1. Sn3Nb5 (space group No. 140): PBE+SOC DOS within ~0.4 eV of E_F 0.561 states/eV per atom
2. Ta3HfO8 (space group No. 123): DFT-PBEsol (remark: doubtful) DOS within ~0.4 eV of E_F 0.740 states/eV per atom
3. ordered ReS1.5Te0.5 (space group No. 31): rev-vdW-DF2 DOS within ~0.4 eV of E_F 0.788 states/eV per atom
4. CrTe2 (space group Pa-3), spins ferromagnetic: LAK DOS within ~0.4 eV of E_F 0.510 states/eV per atom, spin polarization P close to the Fermi level 64.81 %, largest local magnetic moment (spin contribution) 3.800 Bohr magnetons